Calculated properties

| compound | symmetry | method | result |
|---|---|---|---|
| tetragonal Pr2Pt2In | P4/mbm | DFT-r2SCAN | unscreened plasma energy of free electrons 4.03 eV; least unscreened plasma energy over polarisations 3.85 eV; lowest plasmon 10.22 eV; plasmonic quality −ε1/ε2 at 633 nm 0.08; sunlight absorbed by an opaque piece 41 %; daylight through a 10 nm film 30 % |
| hexagonal AgAu3Zn5 | P63/mcm | DFT-r2SCAN | unscreened plasma energy of free electrons 6.39 eV; lowest plasmon 11.12 eV; plasmonic quality −ε1/ε2 at 633 nm 1.4; sunlight absorbed by an opaque piece 19 %; daylight through a 10 nm film 20 %; width of hyperbolic range 0.00 eV |
| monoclinic Sc2Pt2Sn | C2/c | DFT-r2SCAN | unscreened plasma energy of free electrons 2.80 eV; least unscreened plasma energy over polarisations 1.94 eV; lowest plasmon 12.56 eV; sunlight absorbed by an opaque piece 45 %; daylight through a 10 nm film 28 %; width of hyperbolic range 0.00 eV |
| cubic FeRuIrAl | F-43m | DFT-r2SCAN | unscreened plasma energy of free electrons 4.71 eV; lowest plasmon 20.53 eV; sunlight absorbed by an opaque piece 46 %; daylight through a 10 nm film 15 %; mean interband ε2 from 800 to 2500 nm 15 |
| orthorhombic Y5W2C7 | Cmmm | DFT-r2SCAN | unscreened plasma energy of free electrons 2.47 eV; least unscreened plasma energy over polarisations 1.41 eV; lowest plasmon 17.83 eV; sunlight absorbed by an opaque piece 56 %; daylight through a 10 nm film 31 %; width of hyperbolic range 0.00 eV |
| monoclinic CaMg5Pd6 | P2/m | DFT-r2SCAN | unscreened plasma energy of free electrons 5.98 eV; least unscreened plasma energy over polarisations 5.23 eV; plasmonic quality −ε1/ε2 at 633 nm 0.85; sunlight absorbed by an opaque piece 26 %; daylight through a 10 nm film 38 %; width of hyperbolic range 0.00 eV |
| hexagonal Y2Ni12Si7 | P-6 | DFT-r2SCAN | unscreened plasma energy of free electrons 2.25 eV; least unscreened plasma energy over polarisations 1.69 eV; lowest plasmon 18.35 eV; plasmonic quality −ε1/ε2 at 633 nm 0.17; sunlight absorbed by an opaque piece 42 %; daylight through a 10 nm film 31 % |
| orthorhombic Rh2Se | Cmcm | r2SCAN+rVV10 | unscreened plasma energy of free electrons 2.67 eV; least unscreened plasma energy over polarisations 0.80 eV; lowest plasmon 16.60 eV; sunlight absorbed by an opaque piece 41 %; daylight through a 10 nm film 18 %; width of hyperbolic range 0.00 eV |
| tetragonal Sr3YMg4 | P4/mmm | DFT-r2SCAN | unscreened plasma energy of free electrons 3.53 eV; least unscreened plasma energy over polarisations 2.91 eV; lowest plasmon 9.61 eV; plasmonic quality −ε1/ε2 at 633 nm 0.35; sunlight absorbed by an opaque piece 38 %; daylight through a 10 nm film 38 % |
| La2NiIn | P4/mmm | DFT-r2SCAN | unscreened plasma energy of free electrons 4.49 eV; least unscreened plasma energy over polarisations 4.33 eV; lowest plasmon 11.48 eV; plasmonic quality −ε1/ε2 at 633 nm 0.11; sunlight absorbed by an opaque piece 40 %; daylight through a 10 nm film 22 % |
| Ti3NiRu2 | P4/mmm | DFT-r2SCAN | unscreened plasma energy of free electrons 3.11 eV; least unscreened plasma energy over polarisations 2.84 eV; lowest plasmon 13.22 eV; sunlight absorbed by an opaque piece 45 %; daylight through a 10 nm film 16 %; width of hyperbolic range 0.00 eV |
| Ca2PdCu4Ga3 | P-4m2 | DFT-r2SCAN | unscreened plasma energy of free electrons 5.81 eV; least unscreened plasma energy over polarisations 4.56 eV; lowest plasmon 12.46 eV; plasmonic quality −ε1/ε2 at 633 nm 1.4; sunlight absorbed by an opaque piece 25 %; daylight through a 10 nm film 39 % |